DFT results

clean (-111) face of ZrO2 in the monoclinic phase, Zn atom (bonded to 3 O of the surface) of the adsorbed product of the step ZnEt* → Zn* + Et* (earlier: ZnEt2 dissociates at its bond to Et), adsorbate coverage of 0.75 per nm² by r²SCAN ΔSCF on r²SCAN+rVV10 geometries (remark: not checked against measurements; the product may have lower forms) => initial-state part of the Zn 2p3/2 shift (relative to Zn bonded to 2 C in gaseous ZnEt2) 0.61 eV